Calculated properties

Sc4C2SbP (P-6m2, #187); r2SCAN-L; formation energy: -0.9 eV atom⁻¹
Ta2AuSi (P4/mmm, #123); rVV10; formation energy: -0.1 eV atom⁻¹
Mg4NiCu (I422); LDA; formation energy: -0.1 eV atom⁻¹
Na2LiSe3 (Cm); r2SCAN; formation energy: -1.0 eV atom⁻¹
CuAlSeS (Pm, #6); PBEsol; formation energy: -0.6 eV atom⁻¹
Zr8TaW (P-1); vdW-DF3-opt1; formation energy: 0.1 eV atom⁻¹
MoCu2 (P4/mmm, #123); r2SCAN; formation energy: 0.8 eV atom⁻¹
SrCa2NSb (P4/mmm, #123); HSE06; formation energy: -1.1 eV atom⁻¹
AuGaSTe (I212121); optB88-vdW; formation energy: -0.3 eV atom⁻¹
In6Te3Se2S (P1, #1); r2SCAN+D3(BJ); formation energy: -0.5 eV atom⁻¹
KNaTl2Si2 (P4mm, #99); PET-OMat-S (machine-learned potential); formation energy: 0.2 eV atom⁻¹
RbNa2Bi (Fm-3m, #225); PBEsol; formation energy: -0.4 eV atom⁻¹
Sc3InO (Pm-3m, #221); r2SCAN+rVV10; formation energy: -1.7 eV atom⁻¹
Ge5Sb3 (Pm-3m); r2SCAN; formation energy: 0.3 eV atom⁻¹
TlNaCu2Se2 (P-3m1); HSE06 (remark: doubtful: it includes the strain energy of another functional's geometry); formation energy: -0.6 eV atom⁻¹
CsK2InCl6 (R3, #146); LDA; formation energy: -2.0 eV atom⁻¹